Computed values

r2SCAN+SOC gives CsMnHP<sub>3</sub>O<sub>10</sub> in C2 a μ<sub>orb</sub> of Mn (spins ∥ [1 0 0.16]) of -0.005 Bohr magnetons. r2SCAN+SOC gives ZrFe<sub>4</sub>P<sub>2</sub> in P4<sub>2</sub>/mnm an orbital magnetic moment of zirconium with spins along c of -0.020 Bohr magnetons, an orbital magnetic moment of iron with spins along c of 0.064 Bohr magnetons, a μ<sub>orb</sub> of Zr (spins ∥ a) of -0.012 Bohr magnetons and a μ<sub>orb</sub> of Fe (spins ∥ a) of 0.056 Bohr magnetons. HSE06+SOC predicts that the interface of AlGaN (6.25% Al) with In<sub>0.125</sub>Al<sub>0.375</sub>Ga<sub>0.5</sub>N, (0001) orientation, at the in-plane lattice constant of GaN (remark: the electron barrier from the first layer into the second missed its lab check) has a theoretical band gap of In<sub>0.125</sub>Al<sub>0.375</sub>Ga<sub>0.5</sub>N of 3.436 eV. r2SCAN with HSE06 band edges gives the point defect V<sub>Te</sub> in β-TeO<sub>3</sub> (at the chemical potentials of the host's decomposition phases) a formation energy (charge +2, Fermi level at VBM) of 3.57 eV. r²SCAN gives TlAs2O6 in P-31m a hole polaron effective mass of 4.5 m_e. r²SCAN gives PtAu<sub>2</sub>Zn<sub>2</sub> in Cmmm an electric field gradient V<sub>zz</sub> at Pt of -15.0 ×10²¹ V/m², an asymmetry parameter of the electric field gradient at Pt of 0.96, an electric field gradient V<sub>zz</sub> at Au of -10.5 ×10²¹ V/m², an asymmetry parameter of the electric field gradient at Au of 0.77, an absolute value of eQV_zz/h at the gold nucleus of 139 MHz and a highest-frequency Au NQR line of 76.4 MHz. HSE06+SOC predicts that Cd<sub>3</sub>Zn<sub>2</sub>TeSe<sub>4</sub> in Imm2 has an electrical conductivity per relaxation time σ/τ of the undoped material at 600 K of 3.3e-05 ×10¹⁸ per Ω m s. r2SCAN with HSE06 band edges gives the point defect S<sub>N</sub> in Hf<sub>3</sub>O<sub>3</sub>N<sub>2</sub> in Cm (at (0.62, 0, 0.69) on Wyckoff site 2a, growth optimized to form this defect) a formation energy (charge +1, Fermi level at VBM) of -0.41 eV. r²SCAN predicts that Au<sub>4</sub>Zn<sub>4</sub>Sn in I4/m has an electric field gradient V<sub>zz</sub> at Au of 5.06 ×10²¹ V/m², an asymmetry parameter of the electric field gradient at Au of 0.72, an absolute value of eQV_zz/h at the gold nucleus of 66.9 MHz and a highest-frequency Au NQR line of 36.2 MHz. r²SCAN gives the 193Ir Mössbauer spectrum of NiIrSb in P4/nmm an Ir quadrupole splitting of -1.09 mm/s, an electric field gradient V<sub>zz</sub> at Ir of -7.10 ×10²¹ V/m² and an asymmetry parameter of the electric field gradient at Ir of 0.00. r²SCAN gives Ba8Ni6N7 in C2/c an energy above the hull (EAH) of 4 meV/atom. HSE predicts that the (Ba<sub>Hf</sub>–C<sub>O</sub>) defect complex in m-HfO<sub>2</sub> (remark: Ba_Hf–C_O(-1) is lower with its parts further apart) has a metastable (0/-) defect level above the top of the valence band of 3.23 eV and a metastable (0/-) defect level below the bottom of the conduction band of 2.49 eV. r²SCAN gives Rb<sub>3</sub>K<sub>2</sub>OsO<sub>6</sub> in C2/m an electric field gradient V<sub>zz</sub> at Os of 19.6 ×10²¹ V/m² and an asymmetry parameter of the electric field gradient at Os of 0.03. r2SCAN+rVV10 predicts that K<sub>2</sub>AuBr<sub>2</sub>Cl<sub>2</sub> in Fmmm has an absolute value of eQV_zz/h at the gold nucleus of 283 MHz and a highest-frequency Au NQR line of 142 MHz. r2SCAN+SOC predicts that Fe<sub>6</sub>CoAl in P4/mmm has a magnetocrystalline anisotropy K of 0.22 MJ/m³, a magnetocrystalline anisotropy (MCA) of 0.019 meV per magnetic atom, an anisotropy field of 0.26 T, a κ (magnetic hardness) of 0.25 and an upper limit of the energy product of 389 kJ/m³. r²SCAN predicts that Mn2P2S7 in C2 has an rms displacement of Mn along the a axis at 298 K of 0.144 Å, a r.m.s. amplitude of vibration of manganese parallel to the b axis at 298 K of 0.128 Å, a square root of the c-axis mean-square displacement (MSD) of Mn at 298 K of 0.130 Å, an rms displacement of P along the a axis at 298 K of 0.110 Å, a r.m.s. amplitude of vibration of phosphorus parallel to the b axis at 298 K of 0.114 Å and a square root of the c-axis mean-square displacement (MSD) of P at 298 K of 0.105 Å. r²SCAN gives the 189Os nuclear gamma resonance (NGR) spectrum of LiMg<sub>4</sub>Os<sub>2</sub>H<sub>13</sub> in P6<sub>3</sub>/mmc a Mössbauer quadrupole coupling of osmium of 0.06 mm/s, an electric field gradient V<sub>zz</sub> at Os of 0.085 ×10²¹ V/m² and an asymmetry parameter of the electric field gradient at Os of 0.00. r²SCAN gives η-W<sub>6</sub>Fe<sub>6</sub>C a lowest volume plasmon energy E<sub>p</sub> of 22.70 eV. r2SCAN with HSE06 band edges predicts that the point defect V<sub>O</sub> in CaP<sub>4</sub>O<sub>11</sub> in Cmce (at (x, y, z) = (0.13, 0.15, 0.6), Wyckoff 16g) (remark: further charges may be stable) has a ZPL of the conduction-band-to-defect transition (initial charge state +2) of 5.64 eV. r²SCAN predicts that Rh2Pt9Au in P4/mmm has an electric field gradient V<sub>zz</sub> at Au of 3.01 ×10²¹ V/m², an asymmetry parameter of the electric field gradient at Au of 0.00, an absolute value of eQV_zz/h at the gold nucleus of 39.8 MHz and a highest-frequency Au NQR line of 19.9 MHz. r2SCAN+SOC gives ScCrPd<sub>4</sub>Ga<sub>2</sub> in P4/mmm an orbital magnetic moment of chromium with spins along c of -0.001 Bohr magnetons and a μ<sub>orb</sub> of Cr (spins ∥ a) of -0.004 Bohr magnetons. r²SCAN gives Sc5Co2PdIn2 in P4/mbm an energy of the lowest competing magnetic order relative to the lowest altermagnetic order of 0.6 meV per magnetic atom. r2SCAN with HSE06 band edges predicts that the point defect Al<sub>Ge</sub> in GeAt<sub>4</sub>O<sub>12</sub> in P-1 (at the chemical potentials of the host's decomposition phases) has a formation energy (charge +2, Fermi level at VBM) of -0.31 eV and a formation energy (charge -1, Fermi level at VBM) of 1.69 eV. r2SCAN+SOC gives ScMnRu2C in P4/mmm an orbital magnetic moment of manganese with spins along c of 0.022 Bohr magnetons and a μ<sub>orb</sub> of Mn (spins ∥ a) of 0.036 Bohr magnetons.